Computed values

crystal  symmetry  system  functional  remark  result
Ti2Sn (001)  No. 62  thickness t = 17.1 Å  SG4  -  density of states within about 0.2 eV of the Fermi energy 1.174 states/eV per atom
Li4OBrCl  No. 63  -  DFT (PBEsol)  -  electron effective mass 0.47 m0
Ti2WIn  No. 123  neutral W(Ti) center, 32-atom supercell, referenced to the pure elements  DFT (r2SCAN)  -  formation energy 0.9 eV
IrB2  Pmmn  (001) surface, 8.0 Å film  DFT (PBEsol)  -  E_surf 2.7 J m⁻²
LaNi6Ge4  No. 187  As(Ge) center (9-fold site), substituted fraction x = 1/12  r2SCAN+SOC  doubtful: it includes the strain energy of another functional's geometry  ΔE_sub -0.1 eV
MgLa4Zn  P4/mmm  neutral Zn vacancy, 24-atom cell, from the pure elements  PET-OMat-S (machine-learned potential)  -  formation energy 1.2 eV
UCuGa  No. 194  -  DFT-LDA  -  cell volume per atom 16 A^3/atom
TiAu8  No. 139  Pt(Au) center (next to 11 Au and 1 Ti), substituted fraction x = 1/24  DFT (PBEsol)  -  ΔE_sub -0.2 eV
CaSc2SiN4  No. 63  neutral v(Sc) center, 48 atoms per supercell  HISS  -  calculated occupied-unoccupied gap 0.045 eV; cell spin magnetic moment 3 μ_B; largest atomic spin magnetic moment 0.751 μ_B
CaY2HfAs4  No. 10  neutral v(Y) center (site 1 of 2), 32 atoms per supercell  DFT (r2SCAN)  -  density of states within about 0.4 eV of the Fermi energy 0.287 states/eV per atom
InBi  -  film, in (010) orientation,, roughly 8 angstroms thick, using the ordered phase's crystallographic axes, outermost indium atoms replaced by aluminum  DFT (r2SCAN)  doubtful  density of states within about 0.2 eV of the Fermi energy 0.601 states/eV per atom
ScGaO3 (001)  No. 15  thickness t = 5.3 Å  hybrid DFT (HSE06)  -  mean nearest-neighbour distance 1.815 angstrom; slab thickness between the outermost nuclei 4.099 angstrom; shortest nearest-neighbor distance 1.768 angstrom